Computed values

compound, space group, case, functional, remark, result
monoclinic Ir3Nb4Pt, P2/m, under an applied pressure of 5 GPa, DFT (r2SCAN), -, density of electronic states g(E) within roughly 0.2 eV on either side of the Fermi level 0.751 states/eV per atom
tetragonal MnPd6V, P4/mmm, under an applied pressure of 10 GPa, OFR2, -, density of electronic states g(E) within roughly 0.2 eV on either side of the Fermi level 0.551 states/eV per atom; degree of spin polarisation around EF 8.87 %; largest atomic spin magnetic moment 3.967 μ_B
orthorhombic CoPt3Sc4, Pmm2, -, DFT (r2SCAN), -, density of electronic states g(E) within roughly 0.2 eV on either side of the Fermi level 0.722 states/eV per atom; degree of spin polarisation around EF -2.32 %
InAl3As2Bi2, P3m1, on the lattice of InAl3As2Sb2, revTPSS, -, density of electronic states g(E) within roughly 0.2 eV on either side of the Fermi level 0.137 states/eV per atom
hexagonal B2Ru3Y, P6/mmm, -, hybrid DFT (HSE06), -, density of electronic states g(E) within roughly 0.2 eV on either side of the Fermi level 0.517 states/eV per atom
InBi, P4/nmm, "+4.5% biaxial strain in the (100) plane, other dimensions held", WC, -, density of electronic states g(E) within roughly 0.2 eV on either side of the Fermi level 0.311 states/eV per atom
tetragonal Ag3Al3Co2, P4/mmm, under an applied pressure of 7.5 GPa, HSEsol, -, density of electronic states g(E) within roughly 0.2 eV on either side of the Fermi level 0.259 states/eV per atom; degree of spin polarisation around EF -14.51 %; largest atomic spin magnetic moment 1.477 μ_B
fluorite-type AuIn2, -, -, DFT (PBEsol), -, density of electronic states g(E) within roughly 0.2 eV on either side of the Fermi level 0.350 states/eV per atom; average band velocity magnitude at EF 11.32 10⁵ m/s; Voigt–Reuss–Hill shear modulus 22.07 GPa; Hill-averaged Young's modulus 59.93 GPa; elastic tensor component C11 94.84 GPa; elastic tensor component C12 57.74 GPa
VNi3Se4, P-42m, -, WC, -, density of electronic states g(E) within roughly 0.2 eV on either side of the Fermi level 1.026 states/eV per atom
orthorhombic SnTi3, Cmcm, under an applied pressure of 8 GPa, DFT (LDA), -, density of electronic states g(E) within roughly 0.2 eV on either side of the Fermi level 0.857 states/eV per atom
BaRh3Pb2, P6/mmm, -, r²SCAN+SOC, -, density of electronic states g(E) within roughly 0.2 eV on either side of the Fermi level 0.404 states/eV per atom
Pt2Mo-type VNi2, Immm, -, vdW-DF3-opt1, -, density of electronic states g(E) within roughly 0.2 eV on either side of the Fermi level 0.860 states/eV per atom; average band velocity magnitude at EF 3.513 10⁵ m/s
trigonal AgO6OsTa, P312, +2% (0001) biaxial strain, DFT (LDA), -, density of electronic states g(E) within roughly 0.2 eV on either side of the Fermi level 0.623 states/eV per atom; degree of spin polarisation around EF 2.87 %; largest atomic spin magnetic moment 0.341 μ_B
cubic InNi2, Fd-3m, -, mBEEF, -, density of electronic states g(E) within roughly 0.2 eV on either side of the Fermi level 1.129 states/eV per atom; relative energy E_rel (reference: P63/mmc structure) 0.32 meV atom⁻¹
MnVSe3, P21/m, -, hybrid DFT (HSE06), -, density of electronic states g(E) within roughly 0.2 eV on either side of the Fermi level 0.089 states/eV per atom; largest atomic spin magnetic moment 3.939 μ_B
tetragonal Au2Nb3, I4/mmm, uniaxial strain ε = -3% along [001], OFR2, -, "density of electronic states g(E) within roughly 0.2 eV on either side of the Fermi level 0.636 states/eV per atom; E_strain 11.23 meV atom⁻¹; uniaxial stress (+ tensile, − compressive) -6.971 GPa"
Cr, Im-3m, "+1% biaxial strain in the (001) plane, other dimensions held", vdW-DF, -, density of electronic states g(E) within roughly 0.2 eV on either side of the Fermi level 0.706 states/eV per atom; average band velocity magnitude at EF 5.309 10⁵ m/s
orthorhombic NiRu5W2, Amm2, -, MS-B86bl, -, density of electronic states g(E) within roughly 0.2 eV on either side of the Fermi level 0.625 states/eV per atom
tetragonal PtRh2Sc3, P4/mmm, "(001)-plane biaxial strain: -3%, cell clamped out of plane", HISS, "doubtful: the k-mesh, or the interpolation on it, may be too coarse", density of electronic states g(E) within roughly 0.2 eV on either side of the Fermi level 0.303 states/eV per atom; E_strain 39.15 meV atom⁻¹; average of the two in-plane principal stresses (tension taken as positive) -13.21 GPa
monoclinic PtTa2Te6, C2/m, -, DFT (LDA), -, density of electronic states g(E) within roughly 0.2 eV on either side of the Fermi level 0.535 states/eV per atom
cubic Fe4GaSc, F-43m, noncoplanar tetrahedral spin state, hybrid DFT (HSE06), -, density of electronic states g(E) within roughly 0.2 eV on either side of the Fermi level 0.538 states/eV per atom; largest atomic spin magnetic moment 2.522 μ_B
orthorhombic AgAlCuPt, Pmmm, -, MGGAC, -, density of electronic states g(E) within roughly 0.2 eV on either side of the Fermi level 0.350 states/eV per atom; average band velocity magnitude at EF 7.583 10⁵ m/s
PtV2S6, C2/m, -, SOGGA11, -, density of electronic states g(E) within roughly 0.2 eV on either side of the Fermi level 0.189 states/eV per atom
tetragonal Al4AsGaN4, I-4m2, uniaxial strain ε = +3% along [001], WC, -, density of electronic states g(E) within roughly 0.2 eV on either side of the Fermi level 0.121 states/eV per atom
trigonal GePbSi, P-3m1, +2.4% (0001) biaxial strain, WC, -, density of electronic states g(E) within roughly 0.2 eV on either side of the Fermi level 0.511 states/eV per atom
tetragonal Ca2O4V, I4/mmm, -, PBEsol+SOC, -, density of electronic states g(E) within roughly 0.2 eV on either side of the Fermi level 0.309 states/eV per atom; largest atomic spin magnetic moment 0.688 μ_B; magnitude of the largest atomic orbital magnetic moment 0.022 μ_B
orthorhombic Cu5V, Cmmm, -, DFT (LDA), -, density of electronic states g(E) within roughly 0.2 eV on either side of the Fermi level 0.727 states/eV per atom; degree of spin polarisation around EF 25.56 %; largest atomic spin magnetic moment 1.654 μ_B
orthorhombic Cr5Ta3, Cmmm, uniaxial strain ε = +1.5% along [010], DFT (PBEsol), -, "density of electronic states g(E) within roughly 0.2 eV on either side of the Fermi level 0.692 states/eV per atom; E_strain 1.879 meV atom⁻¹; uniaxial stress (+ tensile, − compressive) 3.150 GPa"
Ca5Al4Sn, P4/mmm, -, DFT (r2SCAN), -, density of electronic states g(E) within roughly 0.2 eV on either side of the Fermi level 0.409 states/eV per atom
Zr4RhCo3, P4/mmm, -, WC, -, density of electronic states g(E) within roughly 0.2 eV on either side of the Fermi level 1.075 states/eV per atom
tetragonal AlCo4Ni3, P4/mmm, -, DFT (PBEsol), -, density of electronic states g(E) within roughly 0.2 eV on either side of the Fermi level 1.209 states/eV per atom; degree of spin polarisation around EF -64.91 %; largest atomic spin magnetic moment 1.497 μ_B
hexagonal GaHf4N2Sc, P-6m2, -, DFT (r2SCAN), -, density of electronic states g(E) within roughly 0.2 eV on either side of the Fermi level 0.475 states/eV per atom